Calculated properties

formula, space group, case, theory, electron effective mass m* [m_0]
Ba3Zr2Nb2O12, R-3m, -, DFT (PBEsol), 0.52
ZrSnSi2SO7, Cm, -, DFT-LDA, 0.54
RbKS3, Cmc21, -, DFT (PBEsol), 0.60
ScIn3O6, R3, -, r2SCAN meta-GGA, 0.29
Hf2TiSnS8, -, sheet, GLLB-SC, 0.39
HfZrTiGeO8, I-4, -, DFT (PBEsol), 2.22
hexagonal GaS, -, -, GLLB-SC, 0.57
Cd8TeSe7, P3m1, -, DFT (PBEsol), 0.06